Compound  Symmetry  Case  Functional  Remark  Result
amorphous oxide with a metal composition of In:Ga:Zn = 1:3:6  -  O atom (bonded to 2 In and 2 Zn at 1.85 to 2.25 Å), defect-free, quenched sample 2  r2SCAN with semicore states  such values missed their lab check; a learned potential made the glass  ¹⁷O quadrupole coupling constant (C_Q) 1.74 MHz
B2H6 on AlN(0001), top Al atoms three-quarters NH2-terminated and one-quarter NH3-terminated  -  coverage 1.00 per nm², intact  r2SCAN+rVV10  the slab has an unscreened polarization field  adsorbate net charge from Bader analysis -0.02 e; ΔE_vac on adsorption 0.10 eV
Ga1 In1 O4 Zn1  P2/m, #10  F_i, Ga and Zn ordered in rows, charge +2, spin 3/2, about Cs symmetry, nucleus: Ga with 5 O at 1.89 to 2.10 Å, 1.9 Å from the atom with the most spin  HSE06  the isotropic part lacks core polarization  isotropic hf interaction constant a of ⁶⁹Ga -35.1 MHz; dipolar hyperfine coupling T(⁶⁹Ga) (A∥ = A_iso + 2T) -0.94 MHz
copper interstitial in amorphous Y2Si2O7  -  charge -1, mean over cells' lowest sites  r²SCAN  this method missed its lab check; a learned potential made the glass  nearest-neighbour distance from Cu 1.93 Å
Mo(110) with one threefold-site O atom per two top-layer Mo atoms (2×1 periodicity)  -  surface Mo atom (bonded to O and 10 Mo, and to 2 C of the adsorbate; 1.1 Å below the adsorbate-free surface's top heavy atom; one of 2 alike) beside intact adsorbed 3-hexyne, coverage 0.89 per nm²  PBEsol ΔSCF on r2SCAN+rVV10 geometries  its lab check passed, but had no case like this; a bond of the surface opens  Mo 3d5/2 binding energy (referenced to the Fermi level, calibrated to one measured line) 228.15 eV; Mo 3d5/2 CLS relative to the substrate component 0.25 eV
reaction Ni(iPr-amd)2* → Ni(iPr-amd)* + iPr-amd* on Al/Ni-terminated NiAl(110)  -  iPr-amd: N,N'-diisopropylacetamidinate  RPBE//rev-vdW-DF2  this method puts whole depositions too far uphill  surface reaction energy ΔE, each adsorbate in its own cell -1.85 eV
bare Ru(0001)  -  Hf atom (in C13H17HfO; bonded to O and 10 C, and to 2 Ru of the surface) of reacted Hf(MeCp)2Me(OMe) (split into C13H17HfO (on Ru) and CH3 (on Ru)), coverage 0.63 per nm²  r2SCAN on r2SCAN+rVV10 geometries  other products may be lower  Q_Bader of Hf (ground state) 2.02 e; final-state Bader charge of Hf, including the core-hole charge 1.74 e; change in adsorbate Bader electron population from the ground state to the core-hole state (overestimates electron transfer) 1.03
tetragonal (P42/nmc) Hf0.5Zr0.5O2 with Ca on 3.12% of the cation sites and compensating vacancies on 1.56% of the O sites  -  clamped to the polar phase's (001) plane at -3% biaxial strain, in its own lowest orientation, one quasi-random Zr16Hf15CaO63 cell  r2SCAN+rVV10  -  ECN(Ca) 6.7; average bond distance of Ca to its bonded neighbors 2.292 Å; ECN(Hf) 6.5; average bond distance of Hf to its bonded neighbors 2.119 Å; ECN(Zr) 6.7; average bond distance of Zr to its bonded neighbors 2.138 Å
wurtzite-type Al0.75Sc0.25N containing Hf at 6.25% of cation sites and charge-balancing cation vacancies at 2.08% of cation sites  -  (0001) film at -1% biaxial strain, one quasi-random Al32Sc12Hf3N48 cell  r2SCAN+rVV10  not checked against measurements  longitudinal sound velocity v33^D 8.43 km/s
gaseous Ir(NO)  -  name: nitrosyliridium  ωB97M-V//ωB97X-D3(BJ)  -  energy of the optimised cation relative to the vertically ionised molecule -0.17 eV; energy of the relaxed anion relative to the anion at the neutral geometry -0.09 eV
CH2CC adsorbed at the Ru/Si-terminated (110) face of CsCl-type RuSi  -  -  RPBE//rev-vdW-DF2  the same calculation in rev-vdW-DF2 missed its lab check  ΔEf [CH4(g)/H2(g) reference] 5.18 eV
zinc-blende SiC (3C, F-43m) containing 7.6×10²⁰ Bi atoms/cm³ in place of 1.56% of the Si atoms  -  periodic array of neutral dopants, at the undoped r2SCAN lattice, no spin-orbit coupling  HSE06 on r2SCAN geometries  not checked against measurements  penetration of the Fermi level into the rigid conduction band of the undoped host filled with as many electrons 0.431 eV; rigid-band DOS at EF of the host at the same n-type carrier concentration 2.8e+21 per eV per cm³
clean C54 TiSi2(001) surface  -  Ti atom (in Cl3Ti; bonded to 3 Cl, and to 2 Si and 2 Ti of the surface) of reacted TiCl4 (split into Cl3Ti (on Si and Ti) and Cl (on Ti)), coverage 0.64 per nm²  RPBE ΔSCF on r2SCAN+rVV10 geometries  its lab check passed, but had no case like this; the thin slab distorts; the surface is metastable, as it has a lower form; other products may be lower; less sure for a transition metal in a compound  Ti 2p3/2 CLS relative to the substrate component 1.00 eV
Sc-doped tetragonal (P42/nmc) Hf0.5Zr0.5O2 with Sc on 6.25% of cation sites and compensating vacancies on 1.56% of O sites  -  stress-free, one quasi-random Hf15Zr15Sc2O63 cell  LDA  the same calculation in r2SCAN+rVV10 missed its lab check  total energy difference with respect to the polar Pca2_1 polymorph 17.5 meV per formula unit
amorphous oxide with a metal composition of In:Ga:Zn = 1:3:2  -  Zn atom (bonded to 4 O; 2.45 Å from the defect) at interstitial H (charge +1; as a hydroxyl; nearest metals Zn at 2.4 Å, Zn at 2.5 Å, In at 2.6 Å, Ga at 2.6 Å and In at 2.7 Å)  LAK on r2SCAN geometries  such values missed their lab check; a learned potential made the glass  QCC C_Q for Zn-67 28.4 MHz
ordered Hf0.5Zr0.5O2  Pc, #7  Pt_Hf, net spin 0 μB at charge 0 and 1 μB at charge -1  HSE06 + one-dimensional multiphonon theory  the host also self-traps holes; other routes probably dominate; depends on where the coupling is taken; such values missed their lab check badly, and real capture can be far faster  direct non-radiative multiphonon capture cross-section for holes at 300 K, defect initially in charge state -1 1.9e-18 cm²; direct non-radiative multiphonon capture cross-section for holes at 150 K, defect initially in charge state -1 7.2e-19 cm²; direct non-radiative multiphonon capture cross-section for holes at 450 K, defect initially in charge state -1 7e-18 cm²; hole capture coefficient Cp at 300 K by direct multiphonon capture, initial charge state -1 1.4e-11 cm³/s; Ea(σp) near 300 K, q = -1 before capture 0.07 eV
clean Cu(111) surface  -  I atom (bonded to C, and to 2 Cu of the surface) of intact adsorbed EtI, coverage 1.14 per nm²  RPBE ΔSCF on r2SCAN+rVV10 geometries  its lab check passed, but had no case like this  I 3d5/2 binding energy (referenced to the Fermi level, calibrated to one measured line) 620.45 eV
gas-phase ion-pair formation e⁻ + Y(MeCp) → Y⁺ + MeCp⁻ + e⁻  -  -  ωB97M-V//ωB97X-D3(BJ)  not checked against measurements; a ground state's spin is unsure; spin-contaminated  0 K thermochemical limit for the reaction 8.54 eV
a-Ga-Zn-O (cation ratio Ga:Zn = 5:1)  -  Zn atom (bonded to 4 O; to 5 O without the defect; 2.74 Å from the defect) at an O vacancy holding one H (charge -1; as H on metal; the missing O was bonded to 3 Ga; nearest metals Ga at 1.3 Å, Ga at 2.0 Å, Ga at 2.4 Å, Ga at 3.0 Å and Ga at 3.5 Å)  r²SCAN  not checked against measurements; a learned potential made the glass; metals trap two of the electrons, and in HSE06 such forms are almost never as stable as charge +1; without the cell's charged background, about 0.2 eV higher per unit of positive charge; with the core hole its sign may differ  initial-state zinc 1s core-electron binding energy minus its mean value in the film without defects -0.22 eV; initial-state Zn 1s core-level binding energy shift relative to the same atom in the defect-free structure 0.23 eV
a-SiO2 (4.1 OH/nm²)  -  inhibitor layer of HCOOH (bound by HCOOH + OH* → CHO2* + H2O), 1.45 nm² cell, 0.7 molecules per nm²  r2SCAN+rVV10  one patch of a glass that a learned potential made; the slab has a lower form  surface coverage θ from the molecules' van der Waals radii 0.10; largest pinhole diameter 12.0 Å; mean z_top of the molecules above the surface 1.3 Å
Al  Fm-3m, #225  freestanding 0.69-nm-thick (111)-oriented thin film, 3 atomic layers, with 7.3 N atoms/nm² adsorbed in an ordered layer on the top face, 300 K, current along [1-21]  PBEsol on rescaled r2SCAN geometries  not checked against measurements  width-normalized ballistic conductance 8.46 G₀/nm; ballistic Landauer conductance per cross-sectional area G/A 0.942 ×10¹⁵ S/m²; ballistic conductance per unit area normalised by its bulk value 0.628; bulk-normalized conductivity (CRTA, same τ as bulk) 0.383; ballistic conductance ratio G/G_clean (same crystallographic direction) 0.744
4H-SiC  -  (P_C–V_C) defect complex, in its lowest form at each charge  HSE06  its two charges lie on unlike sites or axes; not checked against measurements  (+/2+) level relative to the valence band maximum 0.99 eV; pressure coefficient of ε(+2/+1) − EV -6 meV/GPa; pressure coefficient of EC − ε(+2/+1) 8 meV/GPa
the gas-phase reaction NH3 + SiH(NH2)3 → H2 + Si(NH2)4  -  second reactant: a molecular model of a hydride on nitride; surface modeled: silicon nitride  transition-state theory with Eckart tunneling on ωB97M-V//ωB97X-D3(BJ)  not checked against measurements  log₁₀ reaction probability per collision (100 °C, high-pressure limit) -23.7; log₁₀ reaction probability per collision (200 °C, high-pressure limit) -19.9; log₁₀ reaction probability per collision (300 °C, high-pressure limit) -17.4; log₁₀ reaction probability per collision (400 °C, high-pressure limit) -15.6
solution equilibrium Cl^- + [Ir(H2O)6]^3+ <=> [IrCl(H2O)5]^2+ + H2O with water as the solvent  -  -  r2SCAN-D4/SMD//B3LYP-D4 with 12 explicit outer waters  the same calculation in ωB97M-V/SMD missed its lab check; the method's mean absolute error on like measurements is 1.9 log units  decadic logarithm of the complexation constant at 25 °C 3.7